{"compound": "Mo(CO)(NO)(ads) → Mo(NO)(ads) + CO(ads) on Mo(321)", "method": "rev-vdW-DF2", "remark": "a lower path, on which other bonds change too, may exist", "molybdenum-carbon distance in the activated complex (bond being broken) [Å]": 3.10, "magnitude of the TS imaginary frequency with the slab atoms held fixed [cm⁻¹]": 147, "Bader charge on the adsorbate in the transition state (net) [e]": -2.10, "zero-point energy correction to the forward activation energy [eV]": -0.02}
{"compound": "reaction Mo(Cp)* → Mo* + (Cp)* on Si-terminated tetragonal MoSi2(112)", "method": "rev-vdW-DF2", "remark": "a much lower path may exist", "molybdenum-carbon distance in the activated complex (bond being broken) [Å]": 2.73, "magnitude of the TS imaginary frequency with the slab atoms held fixed [cm⁻¹]": 99, "Bader charge on the adsorbate in the transition state (net) [e]": -0.21, "zero-point energy correction to the forward activation energy [eV]": -0.09}
{"compound": "the reaction MoCp(NH)* → Mo(NH)* + (Cp)* on Mo/N-terminated β-Mo2N(001)", "method": "rev-vdW-DF2", "remark": "the saddle has no imaginary mode on a rigid slab; close to its periodic image, so may depend on the cell's size; a much lower path may exist; DFT didn't follow the whole path", "molybdenum-carbon distance in the activated complex (bond being broken) [Å]": 2.80, "Bader charge on the adsorbate in the transition state (net) [e]": -1.17, "zero-point energy correction to the forward activation energy [eV]": -0.18}